trigonal Al7 In1 P8 (#164) / LDA / reflectance (589 nm): 56.01 % / index of refraction n for 589 nm light: 5.019 / Im(ñ) at 589 nm: 3.067 / index of refraction n for 193 nm light: 0.949 / Im(ñ) at 193 nm: 2.973
Fe3C (R-3c), spins 120° order / PBEsol (remark: doubtful) / N(E) within ~0.2 eV of E_F: 1.124 states/eV per atom